Simulation summary

Calculations on the reaction Ru(C6H6)(chd) → C12H13Ru* + H* (by C-H scission; Ru(C6H6)(chd) = (benzene)(1,3-cyclohexadiene)ruthenium) at a full inhibitor layer of butanethiol (bound by BuSH → C4H9S* + ½ H2; 5.7 per nm²), less one molecule per cell, on clean Ru(0001) (1.57 nm² cell) with r2SCAN+rVV10 (remark: not checked against measurements; an unconfirmed saddle) yield a TS energy relative to separated reactants of 0.82 eV, an energy barrier with respect to the adsorbed state of 1.48 eV and a shift of the transition-state energy by the inhibitor, inhibited less uninhibited surface, each at its best site of 3.94 eV. Calculations on the reaction O-H* + Al(iBu)3 → O-Al(iBu)2* + isobutane (Al(iBu)3 = triisobutylaluminium) on methylated amorphous SiO2 (a model of SiOCH), with 2.8 Si-CH3 and 1.4 OH per nm² (1.45 nm² cell) with r2SCAN+rVV10 (remark: this method missed its lab check on barriers; one patch of a glass that a learned potential made; the slab may have a lower form) yield a TS energy relative to separated reactants of -1.00 eV. Calculations on the reaction N-H* + MoCl5 → N-MoCl4* + HCl at a full inhibitor layer of acetylacetone (enol) (bound by Hacac + NH2* → C5H7O2* + NH3; 3.4 per nm²) on a-Si₃N₄ slab terminated by NH₂ (4.3 nm⁻²) and NH (4.3 nm⁻²) (1.16 nm² cell) with rev-vdW-DF2//r2SCAN+rVV10 (remark: not checked against measurements; from a constrained structure, not a true saddle; its edge-sharing tetrahedra may be unusually reactive; one patch of a glass that a learned potential made; the slab has a lower form) yield a TS energy relative to separated reactants of 4.89 eV, an energy barrier with respect to the adsorbed state of 6.23 eV and a shift of the transition-state energy by the inhibitor, inhibited less uninhibited surface, each at its best site of 5.73 eV. Calculations on the reaction Zr-O + H2O → Zr-OH + H-O of one molecule with one Zr-O bond in a-ZrSiO₄ (at one 2.23 Å bond picked as typical, with the attacked Zr bonded to 7 O, and the leaving O to 4 Zr at angles of 97°, 109° and 140° to the bond) with r2SCAN on r2SCAN+rVV10 geometries (remark: barely checked against measurements; a learned potential made the glass; other bonds change too; probably about 0.2 eV too low, to judge by coupled cluster on molecules; the search is unsure in glasses with a metal; the attacked bond doesn't fully break) yield a reaction barrier measured from the free molecule and the empty glass of 1.25 eV. Calculations on the reaction Ru(tmm)(CO)3 → Ru(tmm)(CO)2* + CO* (Ru(tmm)(CO)3 = tricarbonyl(trimethylenemethane)ruthenium) at a full inhibitor layer of butylphosphonic acid (bound by BuPO3H2 → PC4H10O3* + ½ H2; 5.4 per nm²) on clean Cu(111) (1.48 nm² cell) with optB88-vdW//r2SCAN+rVV10 (remark: not checked against measurements; a higher saddle may lie on the way; a surface atom is drawn up, over an unknown barrier; an unconfirmed saddle; the inhibitors move aside, over an unknown barrier) yield a TS energy relative to separated reactants of 2.55 eV, an energy barrier with respect to the adsorbed state of 3.04 eV and a shift of the transition-state energy by the inhibitor, inhibited less uninhibited surface, each at its best site of 2.59 eV. With rev-vdW-DF2//r2SCAN+rVV10, we obtain for the reaction Hf(NMe2)4 → Hf(NMe2)3* + NMe2* (Hf(NMe2)4 = tetrakis(dimethylamido)hafnium) at a full inhibitor layer of pyrrole (bound by pyrrole → C4H4N* + ½ H2; 4.7 per nm²) on clean W(110) (1.48 nm² cell) (remark: not checked against measurements; from a constrained structure, not a true saddle) a TS energy relative to separated reactants of 4.02 eV, an energy barrier with respect to the adsorbed state of 4.93 eV and a shift of the transition-state energy by the inhibitor, inhibited less uninhibited surface, each at its best site of 7.03 eV. With optB88-vdW//r2SCAN+rVV10, we obtain for the reaction O-H* + MoO2Cl2 → O-MoO2Cl* + HCl at a full inhibitor layer of methanethiol (bound by MeSH + OH* → CH3S* + H2O; 4.5 per nm²) on a-Al₂O₃ with an OH site density of 7.2 sites/nm² (1.11 nm² cell) (remark: not checked against measurements; one patch of a glass that a learned potential made; the slab has a lower form) a TS energy relative to separated reactants of 0.27 eV, an energy barrier with respect to the adsorbed state of 1.43 eV, a reaction energy before product desorption, relative to the separated reactants of -0.47 eV and a ΔEr for non-interacting reactants going to non-interacting products of -0.12 eV. Calculations on the reaction [C5H7O2]* + Ru(tmm)(CO)3 → [C5H7O2]Ru(tmm)(CO)2* + CO (Ru(tmm)(CO)3 = tricarbonyl(trimethylenemethane)ruthenium) at a full inhibitor layer of acetylacetone (enol) (bound by Hacac → C5H7O2* + ½ H2; 3.3 per nm²) on clean Mo(110) (1.54 nm² cell) with optB88-vdW//r2SCAN+rVV10 (remark: not checked against measurements; a higher saddle may lie on the way; an unconfirmed saddle) yield a TS energy relative to separated reactants of 2.26 eV and an energy barrier with respect to the adsorbed state of 2.92 eV. With rev-vdW-DF2//r2SCAN+rVV10, we obtain for the reaction Ru(tmm)(CO)3 → Ru(tmm)(CO)2* + CO (Ru(tmm)(CO)3 = tricarbonyl(trimethylenemethane)ruthenium) at a full inhibitor layer of butylphosphonic acid (bound by BuPO3H2 + OH* → PC4H10O3* + H2O; 1.4 per nm²), less one molecule per cell, on amorphous WO₃ slab with a surface OH density of 4.1 per nm², modeling the native oxide on tungsten (1.46 nm² cell) (remark: not checked against measurements; an unconfirmed saddle; one patch of a glass that a learned potential made) a TS energy relative to separated reactants of 1.00 eV, an energy barrier with respect to the adsorbed state of 1.62 eV and a shift of the transition-state energy by the inhibitor, inhibited less uninhibited surface, each at its best site of -0.07 eV. Calculations on the reaction Si-CH3 + H2 → Si-H + CH4 of one molecule with one Si-CH3 bond in porous carbon-doped oxide (SiCOH) with a methyl-to-silicon ratio of 2:3 (Si₂₇C₁₈O₄₅H₅₄ supercell) (at one 1.84 Å bond picked for a low transition state, with the attacked Si bonded to 3 O and 1 C, and the leaving C to 3 H and 1 Si at angles of 110°, 111° and 111° to the bond) with r2SCAN on r2SCAN+rVV10 geometries (remark: barely checked against measurements; the glass is a bond-switching model; other bonds change too; probably about 0.2 eV too low, to judge by coupled cluster on molecules) yield a reaction barrier measured from the free molecule and the empty glass of 2.98 eV and an energy barrier relative to the most stable pre-reaction complex at the bond of 2.98 eV. Calculations on the reaction [C5H7O2]* + MoOCl4 → Cl* + [C5H7O2]MoOCl3* at a full inhibitor layer of acetylacetone (enol) (bound by Hacac → C5H7O2* + ½ H2; 3.4 per nm²) on bare TiN(100) (1.78 nm² cell) with r2SCAN+rVV10 (remark: not checked against measurements; the top may be a constrained point on the way into the layer) yield a TS energy relative to separated reactants of -0.56 eV. Calculations on the reaction Si-O + H2O → Si-OH + H-O of one molecule with one Si-O bond in amorphous Na2Si2O5 (at one 1.56 Å bond picked as typical, with the attacked Si bonded to 4 O, and the leaving O to 1 Si and 3 Na at angles of 112°, 113° and 144° to the bond) with rev-vdW-DF2 on r2SCAN+rVV10 geometries (remark: barely checked against measurements; a learned potential made the glass; other bonds change too; probably about 0.2 eV too low, to judge by coupled cluster on molecules; the search is unsure in glasses with a metal; the attacked bond doesn't fully break; includes a lasting rearrangement of the glass) yield a reaction barrier measured from the free molecule and the empty glass of 1.06 eV. With r2SCAN+rVV10, we obtain for the reaction Si-Si + H2O → Si-OH + H-Si of one molecule with one Si-Si bond in a-SiOₓ (x = 1.75, Si₄₀O₇₀ model) (mean over 3 typical bonds) (remark: barely checked against measurements; the glass is a bond-switching model; probably about 0.2 eV too low, to judge by coupled cluster on molecules; many such bonds gave no path) a reaction barrier measured from the free molecule and the empty glass of 1.65 eV and an energy barrier relative to the most stable pre-reaction complex at the bond of 1.97 eV. With rev-vdW-DF2 on r2SCAN+rVV10 geometries, we obtain for the reaction Al-N + NH3 → Al-NH2 + H-N of one molecule with one Al-N bond in amorphous AlN (at one 1.86 Å bond picked for a low transition state, with the attacked Al bonded to 4 N, and the leaving N to 4 Al at angles of 86°, 107° and 162° to the bond) (remark: barely checked against measurements; a learned potential made the glass; other bonds change too; probably about 0.2 eV too low, to judge by coupled cluster on molecules; the search is unsure in glasses with a metal; the attacked bond doesn't fully break) a reaction barrier measured from the free molecule and the empty glass of 0.15 eV. With optB88-vdW//r2SCAN+rVV10, we obtain for the reaction HfCl4 → HfCl4* (between the inhibitors) at a full inhibitor layer of aniline (bound by aniline + OH* → C6H6N* + H2O; 3.6 per nm²) on OH-terminated wz-CoO(0001), 5.7 bridge-bonded OH per nm², a model for cobalt's native oxide (1.40 nm² cell) (remark: not checked against measurements; a lower path may exist; the top may be a constrained point on the way into the layer; this method nearly closes the oxide's gap) a TS energy relative to separated reactants of -0.75 eV and an energy barrier with respect to the adsorbed state of 1.82 eV. Calculations on the reaction Si-CH3 + H2O → Si-OH + CH4 of one molecule with one Si-CH3 bond in hydrogenated amorphous silicon carbide (SiC:H) with 42% H (modelled as Si40C44H60) (at one 1.88 Å bond picked as typical, with the attacked Si bonded to 4 C, and the leaving C to 3 H and 1 Si at angles of 106°, 108° and 120° to the bond) with r2SCAN on r2SCAN+rVV10 geometries (remark: barely checked against measurements; the glass is a bond-switching model; probably about 0.2 eV too low, to judge by coupled cluster on molecules) yield a reaction barrier measured from the free molecule and the empty glass of 2.39 eV and an energy barrier relative to the most stable pre-reaction complex at the bond of 2.46 eV. With rev-vdW-DF2//r2SCAN+rVV10, we obtain for the reaction MoCl5 → MoCl5* (between the inhibitors) at a full inhibitor layer of acetic acid (bound by AcOH → C2H3O2* + ½ H2; 6.8 per nm²), less one molecule per cell, on clean Co(0001) (1.47 nm² cell) (remark: not checked against measurements; the inhibitors move aside, over an unknown barrier; the top may be a constrained point on the way into the layer) a TS energy relative to separated reactants of -1.27 eV. Calculations on the reaction O-[C3H9Si]* + HfCl4 → O-HfCl3* + [C3H9Si]Cl at a full inhibitor layer of (dimethylamino)trimethylsilane (bound by SiMe3(NMe2) + H* → SiC3H9* + C2H7N; 3.4 per nm²) on a-InGaZnO₄ with an OH site density of 6.9 sites/nm² (1.16 nm² cell) with rev-vdW-DF2//r2SCAN+rVV10 (remark: not checked against measurements; one patch of a glass that a learned potential made; the slab has a lower form) yield a TS energy relative to separated reactants of 1.68 eV, an energy barrier with respect to the adsorbed state of 2.00 eV, a reaction energy before product desorption, relative to the separated reactants of 1.61 eV and a ΔEr for non-interacting reactants going to non-interacting products of -0.08 eV. Calculations on the reaction SiMe2(nBu)(NMe2) → SiMe2(nBu)* + NMe2* (SiMe2(nBu)(NMe2) = butyl(dimethylamino)dimethylsilane) on amorphous HfO2 with 6.7 OH per nm² (1.19 nm² cell) with ωB97M-V//r2SCAN+rVV10 (remark: r2SCAN+rVV10 missed its lab check on barriers; a lower path may exist; one patch of a glass that a learned potential made) yield a TS energy relative to separated reactants of 0.19 eV. Calculations on the reaction Si-O + NH3 → Si-NH2 + H-O of one molecule with one Si-O bond in phosphosilicate glass with one P to eight Si (modelled as Si32P4O74) (at one 1.6 Å bond picked as typical, with the attacked Si bonded to 4 O, and the leaving O to 2 Si at an angle of 161° to the bond) with rev-vdW-DF2 on r2SCAN+rVV10 geometries (remark: barely checked against measurements; the glass is a bond-switching model; probably about 0.2 eV too low, to judge by coupled cluster on molecules; the attacked bond doesn't fully break) yield a reaction barrier measured from the free molecule and the empty glass of 1.92 eV and an energy barrier relative to the most stable pre-reaction complex at the bond of 2.29 eV. With r2SCAN+rVV10, we obtain for the reaction Si-N + NH3 → Si-NH2 + H-N of one molecule with one Si-N bond in SiBCN glass (H atomic fraction 8%, model stoichiometry Si₂₈B₂₄N₅₄C₈H₁₀) (at one 1.67 Å bond picked as typical, with the attacked Si bonded to 3 N and 1 C, and the leaving N to 3 Si at angles of 124° and 140° to the bond) (remark: barely checked against measurements; the glass is a bond-switching model; other bonds change too; this glass's gap and easiest reactions may be those of defects; probably about 0.2 eV too low, to judge by coupled cluster on molecules; the attacked bond doesn't fully break) a reaction barrier measured from the free molecule and the empty glass of 4.15 eV and an energy barrier relative to the most stable pre-reaction complex at the bond of 1.45 eV. Calculations on the reaction O-H* + HfCl4 → O-HfCl3* + HCl at a full inhibitor layer of (dimethylamino)trimethylsilane (bound by SiMe3(NMe2) + H* → SiC3H9* + C2H7N; 2.8 per nm²) on Cu₂O(100) with a bridging OH density of 5.6 nm⁻², as a model of the native oxide on Cu (1.43 nm² cell) with optB88-vdW//r2SCAN+rVV10 (remark: not checked against measurements; from a constrained structure, not a true saddle; the products lie above the transition state) yield a TS energy relative to separated reactants of 0.93 eV and a shift of the transition-state energy by the inhibitor, inhibited less uninhibited surface, each at its best site of 1.61 eV. Calculations on the reaction [C5H7O2]* + Hf(NMe2)4 → NMe2* + [C5H7O2]Hf(NMe2)3* (Hf(NMe2)4 = tetrakis(dimethylamido)hafnium) at a full inhibitor layer of acetylacetone (enol) (bound by Hacac + OH* → C5H7O2* + H2O; 3.1 per nm²) on a-Ta₂O₅ with an OH site density of 4.7 sites/nm² (1.27 nm² cell) with r2SCAN+rVV10 (remark: not checked against measurements; an unconfirmed saddle; one patch of a glass that a learned potential made; the slab has a lower form) yield a TS energy relative to separated reactants of 0.71 eV and an energy barrier with respect to the adsorbed state of 1.56 eV.